Computed values

Hf₄GeSi (I422), neutral Ge-on-Si antisite defect (Ge_Si), 24-atom cell, chemical potentials of the pure elements by DFT (PBEsol) => defect formation energy 0.21 eV
Nb4NiInC2 (P-6m2), neutral Nb interstitial, 32-atom cell, from the pure elements by HSE06 hybrid DFT (remark: doubtful: it includes the strain energy of another functional's geometry) => defect formation energy 7.49 eV
Cu₁₆FeBe₁₅ (Fm3̄m) by DFT (PBEsol) => density of states within about 0.4 eV of the Fermi level 0.324 states/eV per atom, spin polarisation near the Fermi level -20.66 %, largest spin moment on one atom 1.750 μB
Ga₃AlSe₆ (Cm) by DFT (PBEsol) (remark: doubtful) => mean electron mass 0.20 electron masses
MnAl (Pm-3m), (110) surface, 14.4 Å film by DFT (PBEsol) => density of states within about 0.2 eV of the Fermi level 0.920 states/eV per atom, spin polarisation near the Fermi level -62.23 %, largest spin moment on one atom 2.623 μB
ZrTi₂CrN₄ (I4/mmm), neutral Zr vacancy (V_Zr), 32-atom cell, chemical potentials of the pure elements by AM05 (remark: doubtful: it includes the strain energy of another functional's geometry) => defect formation energy 4.30 eV
ZrAuIn (F-43m) by PET-MAD-S 1.6 (machine-learned potential) => volume 22.5 Å³ per atom
MoZrTi₂SeS₇ (Cm) by r2SCAN+rVV10 => volume 20.4 Å³ per atom